{"compound": "BaLaZrN3", "space_group": "No. 11", "method": "r²SCAN", "highest phonon frequency ω_max [1/cm]": 684, "highest longitudinal-optic mode frequency at the Brillouin zone centre [1/cm]": 658, "average phonon frequency [1/cm]": 261, "θD (from mean phonon frequency) [K]": 500, "maximum phonon gap width Δω_max [1/cm]": 0, "E_ZPE [meV/atom]": 48.5}
{"compound": "cubic Mg3B7O13Br", "method": "r²SCAN", "remark": "without LO-TO splitting", "highest phonon wavenumber at q = 0 (without LO–TO splitting) [1/cm]": 1267}
{"compound": "Li3CuO3", "space_group": "No. 136", "system": "electrons in the conduction band", "method": "r2SCAN with spin–orbit coupling", "thermopower at 300 K for a doping level of 1e+18 cm⁻³ [uV/K]": -626, "thermopower at 300 K for a doping level of 1e+19 cm⁻³ [uV/K]": -429, "thermopower at 300 K for a doping level of 1e+20 cm⁻³ [uV/K]": -237, "thermopower at 300 K for a doping level of 1e+21 cm⁻³ [uV/K]": -85}
{"compound": "Ni3Pt", "space_group": "No. 139", "method": "r²SCAN", "average linear CTE at 1000 K [×10⁻⁶ K⁻¹]": 12.2, "average linear CTE at 1300 K [×10⁻⁶ K⁻¹]": 12.4}